First-principles data

amorphous In-Zn oxide (In:Zn = 1:2), O atom (bonded to 2 In and 2 Zn at 1.92 to 2.22 Å), defect-free, quenched sample 3
functional: HSE06 on r2SCAN geometries
remark: such values missed their lab check; a learned potential made the glass
¹⁷O NMR quadrupolar coupling parameter C_Q: -1.55 MHz

RuAl(110) with 4.0 Cl per nm² on its terrace, etch step *RuCl + *Cl → RuCl2(g) (the Ru is an adatom, and takes Cl from the terrace), 1.00 nm² cell
functional: rev-vdW-DF2//r2SCAN+rVV10
remark: not checked against measurements; its electronic state is in doubt; r2SCAN+rVV10's magnetism here may be an artefact
kinetic barrier: 0.81 eV

α-cristobalite SiO2(101) with 4.9 single silanols per nm², band of the O-H stretch of hydrogen-bonded OH bonded to Si (the lower in wavenumber of 2 such; one mode per cell) at the reacting site after the step O-Hf(C5H5)(NMe2)2* → O-HfH(C5H5)(NMe2)* + MeN=CH2 (earlier: HfCp(NMe2)3 binds at O-H and loses NMe2 as HNMe2), 1.6 nm² cell
functional: rev-vdW-DF2
remark: not checked against measurements; the product may have lower forms
IR intensity per cell with the field normal to the surface: 37 km/mol

trinickel aluminide (Pm-3m), nitrogen trapped by the aluminum vacancy, N coordinated to 5 Ni, one Ni atom shifted from its own site onto the Al sublattice
functional: r2SCAN+rVV10 on rescaled r2SCAN geometries
remark: not checked against measurements; run without spin, though r2SCAN would give the crystal moments
vacancy trapping energy of interstitial nitrogen neglecting zero-point energy (positive when trapping is favorable): 0.42 eV
trapping energy of interstitial nitrogen at the vacancy (positive if trapping is favourable, including r2SCAN zero-point energy): 0.43 eV

a single Ni adatom on bare GaAs(110)
functional: r2SCAN+rVV10
remark: this method missed its lab check on barriers; the adatom is metastable, as it's lower once it enters or rearranges the surface; it may sink or react before it hops
adatom migration barrier for hopping in the most favourable direction: 0.609 eV

uncovered (0001) face of ruthenium, band of the W-Cl stretch of Cl bonded to W (one mode per cell) at the reacting site after the step WCl5 → WCl4* + Cl*, supercell cross-section 1.0 nm²
functional: r2SCAN+rVV10
remark: other bonds also changed, which the equation doesn't show; the product may have lower forms
mean bond distance of the stretching bonds: 2.319 Å
Cartesian interatomic force constant along the bond: 10.7 eV/Å²

non-crystalline In-Zn oxide of metal composition In:Zn = 1:3, O atom (bonded to 1 In and 3 Zn; 3.63 Å from the defect) at an O vacancy (charge 0; the missing O was bonded to 2 In and 1 Zn; nearest metals Zn at 1.2 Å, In at 1.9 Å, In at 2.1 Å, Zn at 3.2 Å and Zn at 3.4 Å)
functional: r2SCAN
remark: such values missed their lab check; a learned potential made the glass
¹⁷O NMR quadrupolar coupling parameter C_Q: -3.12 MHz
EFG asymmetry parameter η: 0.59

RhCl2 on P/Rh(211) at an P precoverage of 3.7 atoms/nm², cell cross-section 1.07 nm^2
functional: rev-vdW-DF2
remark: this method missed its lab check on clean surfaces
formation energy E_f with respect to solid rhodium and gaseous HCl and H2: -1.69 eV
adsorption energy difference from the bare surface (positive if weaker): 0.72 eV